wurtzite GaN in P63mc, Os on Ga's site, in its lowest form at each charge | DD-r²SCAN (remark: not checked against measurements) | lowest principal value of the elastic dipole (positive if it expands the crystal) (charge +1, Fermi level at the valence band top): 1.4 eV | middle principal value of the elastic dipole (positive if it expands the crystal) (charge +1, Fermi level at the valence band top): 6.8 eV | highest principal value of the elastic dipole (positive if it expands the crystal) (charge +1, Fermi level at the valence band top): 6.8 eV
CuAu-I ordered In₀.₅Ga₀.₅As, In-on-As antisite defect, ordered alloy, ground-state structure in each charge state | r2SCAN (remark: the spin is unsure; not checked against measurements) | lowest principal value of the elastic dipole (positive if it expands the crystal) (charge +1, Fermi level at the valence band top): -1.6 eV | middle principal value of the elastic dipole (positive if it expands the crystal) (charge +1, Fermi level at the valence band top): 5.7 eV | highest principal value of the elastic dipole (positive if it expands the crystal) (charge +1, Fermi level at the valence band top): 13.9 eV
diamond-cubic germanium in No. 227, substitutional Pt, lowest-energy structure taken separately for each charge | DD-r²SCAN (remark: the spin is unsure) | lowest principal value of the elastic dipole (positive if it expands the crystal) (charge 0): -4.6 eV | middle principal value of the elastic dipole (positive if it expands the crystal) (charge 0): -4.6 eV | highest principal value of the elastic dipole (positive if it expands the crystal) (charge 0): 7.3 eV
4H-silicon carbide, Ti–C defect pair (Ti_Si–C_Si), lowest-energy structure taken separately for each charge | HSE06 (remark: not checked against measurements) | lowest principal value of the elastic dipole (positive if it expands the crystal) (charge -1, Fermi level at the valence band top): -8.9 eV | middle principal value of the elastic dipole (positive if it expands the crystal) (charge -1, Fermi level at the valence band top): -5.3 eV | highest principal value of the elastic dipole (positive if it expands the crystal) (charge -1, Fermi level at the valence band top): 0.5 eV